- rhombohedral AlGa₂InO₆ (#146), -1.5% (0001) biaxial strain: WC effective mass of electrons 0.24 m_e